Computed values

crystal; symmetry; system; functional; remark; result
Pb₂Sn₂SeTe₃; C2/m; -; r²SCAN+rVV10+SOC; doubtful: it includes the strain energy of another functional's geometry; formation energy from the elements -0.36 eV per atom
Sb2Si3S9; P63/m; -; PET-MAD-S 1.6 (machine-learned potential); -; volume 27.0 Å^3/atom
Ir₂In₃; P3̄m1; -; r²SCAN; -; volume 19.4 Å^3/atom
In₂AlN₃; P3m1; Vac(In)⁰ (site 3 of 4), 36-site supercell, all Δμ = 0 relative to the elemental phases; revTPSS; doubtful: it includes the strain energy of another functional's geometry; ΔE_f 5.93 eV
Ba₃CaZn₄Sn₄; C2/m; -; BEEF-vdW; -; near-Fermi-level density of states (DOS, window half-width ≈ 0.4 eV) 0.338 states/eV per atom
ordered MoSe₁.₇₅S₀.₂₅; R3m; I(Se) (site 3 of 3), 1 of 14 replaced; r²SCAN+D3(BJ); -; "computed largest gap near E_F 0.670 eV; computed highest occupied to lowest unoccupied eigenvalue gap 0.000 eV"
IrAsTe; P2₁/c; (010) surface plane, 12.3 Å slab; DFT-LDA; doubtful: it includes the strain energy of another functional's geometry; surface energy per unit area 1.58 J/m^2
TaNbCN; P3m1; (112̄0) surface plane, 7.4 Å slab; rev-vdW-DF2; -; vacuum work function 4.52 eV
KAlSeS; C2; -; MN12-SX; -; computed bandgap energy 3.58 eV
NaTl₂CrCl₆; P3̄m1; (112̄0) surface plane, 13.8 Å slab; r²SCAN; -; net magnetization 0.30 μ_B/atom
Cs₂WSBr₅; I4mm; P(S), 1 of 4 replaced; GGA-PBEsol; doubtful: the average over energy may be far from the value at the Fermi level itself, and can even change the other way; near-Fermi-level density of states (DOS, window half-width ≈ 0.4 eV) 0.378 states/eV per atom
Pd₅Ag₇; C2/m; (100) surface plane, 19.3 Å slab; r²SCAN; -; surface energy per unit area 1.30 J/m^2
Ruddlesden-Popper Ba2SnO4; I4/mmm; -; vdW-DF3-opt2; -; "computed largest gap near E_F 2.728 eV; computed highest occupied to lowest unoccupied eigenvalue gap 2.728 eV"
Sc₂InGaN₄; Pmmm; C(N) (next to 2 Ga and 4 Sc), 1 of 16 replaced; r²SCAN; -; "lattice parameter a 3.164 Å; cell parameter along the b axis 4.535 Å; c-axis length 6.349 Å; mean dopant-site bond length (CN = 6) 2.211 Å; change in average atomic volume 1.155 %"
Hf₃Se; I4̄; (110) surface plane, 15.3 Å slab; MVS; -; near-Fermi-level density of states (DOS, window half-width ≈ 0.2 eV) 0.707 states/eV per atom
Mn₂IrAl; F4̄3m; -; DFT-LDA; doubtful: it includes the strain energy of another functional's geometry; formation energy from the elements -0.05 eV per atom
Ga₂AlNP₂; I4̄m2; (100) surface plane, 5.5 Å slab; AM05; doubtful: it includes the strain energy of another functional's geometry; surface energy per unit area 0.99 J/m^2
PdNi₅; P6̄m2; -; EAM (force field); -; "elastic stiffness constant C44 46.44 GPa; Poisson's ratio (Hill) 0.320; polycrystalline P-wave velocity 4.960 km/s; isotropic aggregate V_S 2.550 km/s; Debye temperature Θ_D from the average sound velocity 373.9 K"
CaRuB; P4/nmm; (101) surface plane, 10.6 Å slab; DFT-LDA; -; near-Fermi-level density of states (DOS, window half-width ≈ 0.2 eV) 0.505 states/eV per atom
Ag2H2OFI; P21; Cl substituting for F, 1 in 4; HSE; doubtful; "computed largest gap near E_F 2.849 eV; computed highest occupied to lowest unoccupied eigenvalue gap 2.849 eV"
CsSrSbBr₆; P312; Vac(Br)⁰, 27-site supercell, all Δμ = 0 relative to the elemental phases; HSE; doubtful: it includes the strain energy of another functional's geometry; ΔE_f 2.41 eV
LaPd₇As₂; I4/mmm; -; GGA-PBEsol; -; "elastic stiffness constant C33 200.6 GPa; elastic stiffness constant C44 41.86 GPa; Poisson's ratio (Hill) 0.383; polycrystalline P-wave velocity 4.375 km/s; isotropic aggregate V_S 1.903 km/s; Debye temperature Θ_D from the average sound velocity 248.5 K"
CaZn₃Ge₂; C2/m; (001) surface plane, 13.5 Å slab; GGA-PBEsol; -; vacuum work function 3.03 eV
V₂Se; P4/nmm; -; r²SCAN+D3(BJ); -; near-Fermi-level density of states (DOS, window half-width ≈ 0.4 eV) 0.746 states/eV per atom